Simulation summary

Calculations on AlGaPbBr6 [R3] (+1% uniaxial strain along [11-20], other dimensions held) with HSE06+D3(BJ) yield a theoretical minimum direct band gap of 3.600 eV.
With HSE06 hybrid DFT, we obtain for Ba₂H₃N₃Sr₄ [C2/m] (+1.5% biaxial strain in the (010) plane) a theoretical minimum direct band gap of 2.603 eV, an energy relative to the unstrained structure of 2.225 meV per atom and an average of the two in-plane principal stresses (tension taken as positive) of 1.124 GPa.